Calculated properties

| crystal | space group | case | functional | remark | result |
|---|---|---|---|---|---|
| CaCu2O3 | Pmmn | H substituting for O (4-fold site), 16.7% H | DFT-PBEsol | - | density of electronic states g(E) within roughly 0.4 eV on either side of the Fermi level 0.227 states/eV per atom |
| Ga2In3Ba3 | P6_3/mmc | neutral In vacancy (V_{In}), 32-atom host supercell | DFT-r2SCAN | doubtful: the cell, or its vacuum, may be too small for this result | mean outward relaxation of the nearest neighbours around the defect -0.012 angstrom |
| Cd2Ge2P3As | C2 | Te on the As site (Te_{As}), 1/4 substitution | PBEsol+D3(BJ) | doubtful: it includes the strain energy of another functional's geometry | substitutional energy 0.8 eV |
| Sn3InAl2Ir4 | Pm | - | DFT-r2SCAN | - | density of electronic states g(E) within roughly 0.4 eV on either side of the Fermi level 0.298 states/eV per atom; ΔH_mix relative to Ir4In3Sn3 (P2/m) and Ir4Al3Sn3 (P2/m) -2.691 meV per atom |
| In4GeS3 | I4/mmm | - | DFT-r2SCAN | - | calculated band-gap energy 0.0 eV |
| Cd2Ba | Imma | - | DFT-HSE06 | - | density of electronic states g(E) within roughly 0.4 eV on either side of the Fermi level 0.679 states/eV per atom |
| Ti2Zr5N7 | I4/mmm | Ta on the Zr site (Ta_{Zr}) (site 2 of 3), Ta doping level: 4% | DFT-HSE06 | - | density of electronic states g(E) within roughly 0.4 eV on either side of the Fermi level 0.321 states/eV per atom |
| PdPt4Fe | P4/mmm | (110) slab, t_film = 7.7 Å | DFT-PBEsol | - | net magnetization 0.7 Bohr magnetons per atom |